Simulation summary

1. Si(110) covered with hydrogen except at the reacting site, band of the umbrella of GeH3 bonded to Ge (mixed with the umbrella of GeH3 bonded to Si; one mode per cell) at the reacting site after the step Ge2H6(g) → GeH3* + GeH3* (at two bonded surface atoms (bare Si and bare Ge)), in-plane cell area of 1.3 nm²: r²SCAN+rVV10 (remark: the product may have lower forms) proportion of the band due to the named motion 68 %
2. OH/H-terminated AlN(101̄0) (one OH on each surface Al, one H on each surface N), band of the bend of OH bonded to Al and Hf (the lower in wavenumber of 2 such; one mode per cell) at the reacting site after the step O-H* + HfCl4 → O-HfCl3* + HCl, in-plane cell area of 0.9 nm²: r²SCAN+rVV10 (remark: the product may have lower forms; less sure, as it couples to atoms that were held) proportion of the band due to the named motion 70 %
3. SiO₂(101) (α-cristobalite, 4.9 single silanols/nm²), band of the bend of OH bonded to Si (one mode per cell) at the reacting site after the step O-HfCl3* + H2O → O-HfCl2(OH)* + HCl (earlier: HfCl4 binds at O-H and loses Cl as HCl), in-plane cell area of 1.6 nm²: r²SCAN+rVV10 (remark: the product may have lower forms) proportion of the band due to the named motion 69 %
4. β-Si₃N₄(0001) with NH₂ and NH coverages of 6.0 and 6.0 nm⁻², band of the Hf-N stretch of NH2 bonded to Hf (mixed with the rock of NH2 bonded to Hf and Si; one mode per cell) at the reacting site after the step N-HfCl3* + NH3 → N-HfCl2(NH2)* + HCl (earlier: HfCl4 binds at N-H and loses Cl as HCl), in-plane cell area of 1.5 nm²: r²SCAN+rVV10 (remark: the product may have lower forms; less sure, as it couples to atoms that were held) proportion of the band due to the named motion 44 %
5. bare Mo(110), band of the rock of CH2 bonded to C and three Mo (one mode per cell) at the reacting site after the step Et* → CH2=CH2* + H* (earlier: Et is adsorbed alone), 1.1 nm² cell: r²SCAN+rVV10 (remark: the product may have lower forms) proportion of the band due to the named motion 63 %
6. hydroxylated (001) face of monoclinic-phase HfO₂ with bridge-bonded OH at an areal density of 7.6 nm⁻², band of the skeletal bend at Si bonded to three C and O (mixed with the rock of CH3 bonded to Si; one mode per cell) at the reacting site after the step O-H* + SiMe3(NMe2) → O-SiMe3* + HNMe2, in-plane cell area of 1.1 nm²: r²SCAN+rVV10 (remark: the product may have lower forms; less sure, as it couples to atoms that were held) proportion of the band due to the named motion 48 %
7. clean (111) surface of iridium, band of the bend of CH bonded to two C and Ir (the 5th highest in wavenumber of 5 such; 3 modes per cell) at the reacting site after the step RuCp2 → Ru(C5H5)* + C5H5*, in-plane cell area of 1.0 nm²: r²SCAN+rVV10 (remark: the product may have lower forms) proportion of the band due to the named motion 69 %
8. H-saturated Ge(100)-2×1 (two H per dimer, one on each Ge), band of the skeletal bend at N bonded to two C and Ge (mixed with the motion of the slab's own bonds; skeletal bend at Ge bonded to three Ge and N; the lower in wavenumber of 2 such; one mode per cell) at the reacting site after the step Ge-H* + Hf(NEtMe)4 → Ge-NEtMe* + HfH(NEtMe)3, in-plane cell area of 1.3 nm²: r²SCAN+rVV10 (remark: the product may have lower forms) proportion of the band due to the named motion 26 %